Simulation summary

Calculations on CoCu2Al in P2/m with revTPSS yield an average DOS within approximately ±0.2 eV of the Fermi level of 0.543 states/eV per atom and a Fermi velocity averaged over the Fermi surface of 3.924 10⁵ m/s.
With revTPSS, we obtain for Co3GeNiSi3 in #146 (ε_biax = +2% in the (0001) plane, all other strains zero) an average DOS within approximately ±0.2 eV of the Fermi level of 0.401 states/eV per atom.
With revPBE, we obtain for B4FeMn4Ni in #12 (at the lattice parameters of W4FeNiB4) an average DOS within approximately ±0.2 eV of the Fermi level of 0.590 states/eV per atom, a spin polarization near the Fermi level of -15.70 % and a largest single-site spin moment (m_max) of 2.909 Bohr magnetons.
With LDA, we obtain for Fe2SiV in #225 (at the lattice parameters of MnFe2Si) an average DOS within approximately ±0.2 eV of the Fermi level of 0.893 states/eV per atom, a Fermi velocity averaged over the Fermi surface of 1.744 10⁵ m/s, a spin polarization near the Fermi level of 75.94 % and a largest single-site spin moment (m_max) of 0.423 Bohr magnetons.
With PW91, we obtain for Pt3NiGe2Si2 in Pm an average DOS within approximately ±0.2 eV of the Fermi level of 0.270 states/eV per atom.
Calculations on Al3N2As in Imm2 with GGA-PBEsol yield an average DOS within approximately ±0.2 eV of the Fermi level of 0.141 states/eV per atom.
With LDA, we obtain for BNiSi2Ti5 in #38 (ε_biax = +2% in the (001) plane, all other strains zero) an average DOS within approximately ±0.2 eV of the Fermi level of 0.973 states/eV per atom.
With LDA, we obtain for GaInN2 in #123 (remark: doubtful) an average DOS within approximately ±0.2 eV of the Fermi level of 0.142 states/eV per atom.
Calculations on KO6TaTi2 in #99 (at a pressure of 5 GPa) with AM05 (remark: not the ground state) yield an average DOS within approximately ±0.2 eV of the Fermi level of 0.281 states/eV per atom, a spin polarization near the Fermi level of 74.59 % and a largest single-site spin moment (m_max) of 1.141 Bohr magnetons.
Calculations on MoN3Ta2 in #187 (at a pressure of 4 GPa) with LDA (remark: doubtful: the average over energy may be far from the value at the Fermi level itself, and can even change the other way) yield an average DOS within approximately ±0.2 eV of the Fermi level of 0.371 states/eV per atom.
With GGA-PBE, we obtain for AuCuSn2 in #44 an average DOS within approximately ±0.2 eV of the Fermi level of 0.310 states/eV per atom.
With TPSS, we obtain for iron monosilicide in #194 (initially NiAs-type) an average DOS within approximately ±0.2 eV of the Fermi level of 0.650 states/eV per atom, a Fermi velocity averaged over the Fermi surface of 3.439 10⁵ m/s and a spin polarization near the Fermi level of -29.07 %.
With LDA (VWN), we obtain for CuCo3 in R-3m (remark: doubtful) an average DOS within approximately ±0.2 eV of the Fermi level of 1.061 states/eV per atom and a Fermi velocity averaged over the Fermi surface of 2.905 10⁵ m/s.
Calculations on B2 LuMg with r²SCAN yield an average DOS within approximately ±0.2 eV of the Fermi level of 0.959 states/eV per atom and a Fermi velocity averaged over the Fermi surface of 4.391 10⁵ m/s.
Calculations on MoW7 in #12 (+1.2% biaxial strain parallel to (001)) with SCAN yield an average DOS within approximately ±0.2 eV of the Fermi level of 0.448 states/eV per atom.
Calculations on C49 titanium disilicide in #63 ([010] axis strained uniaxially by -0.75%) with GGA-PBEsol yield an average DOS within approximately ±0.2 eV of the Fermi level of 0.262 states/eV per atom, an energy relative to the unstrained structure of 0.535 meV/atom and a uniaxial tensile stress (negative in compression) of -1.453 GPa.
Calculations on AlCoNi2 in #166 with GGA-PBE yield an average DOS within approximately ±0.2 eV of the Fermi level of 0.973 states/eV per atom, a Fermi velocity averaged over the Fermi surface of 2.882 10⁵ m/s, a spin polarization near the Fermi level of -46.25 % and a largest single-site spin moment (m_max) of 1.755 Bohr magnetons.
With r²SCAN, we obtain for CHfV in #156 an average DOS within approximately ±0.2 eV of the Fermi level of 0.573 states/eV per atom, a Fermi velocity averaged over the Fermi surface of 2.676 10⁵ m/s, a spin polarization near the Fermi level of -28.47 % and a largest single-site spin moment (m_max) of 0.534 Bohr magnetons.
With GGA-PBE, we obtain for La2MoN2O2 in #187 (at a pressure of 5 GPa) an average DOS within approximately ±0.2 eV of the Fermi level of 0.237 states/eV per atom and a largest single-site spin moment (m_max) of 0.556 Bohr magnetons.
With PW91+U, we obtain for LaO2STi in #123 an average DOS within approximately ±0.2 eV of the Fermi level of 0.383 states/eV per atom.
With r²SCAN, we obtain for SnGeSe4 in P-3m1 (remark: doubtful) an average DOS within approximately ±0.2 eV of the Fermi level of 0.132 states/eV per atom.
Calculations on CGe3 in #12 (+2% biaxial strain parallel to (010)) with r2SCAN+rVV10 yield an average DOS within approximately ±0.2 eV of the Fermi level of 0.055 states/eV per atom.
Calculations on Co5Ge2Si3 in #123 (+2.25% biaxial strain parallel to (001)) with r²SCAN yield an average DOS within approximately ±0.2 eV of the Fermi level of 0.300 states/eV per atom, a spin polarization near the Fermi level of -18.92 % and a largest single-site spin moment (m_max) of 0.914 Bohr magnetons.
Calculations on CoTaW2 in #216 (+2% biaxial strain parallel to (001)) with GGA-PBEsol (remark: not the ground state) yield an average DOS within approximately ±0.2 eV of the Fermi level of 0.784 states/eV per atom, a Fermi velocity averaged over the Fermi surface of 2.723 10⁵ m/s, a spin polarization near the Fermi level of 2.14 %, a largest single-site spin moment (m_max) of 1.243 Bohr magnetons, an energy relative to the unstrained structure of 12.02 meV/atom and a mean biaxial stress (tension positive) of 6.698 GPa.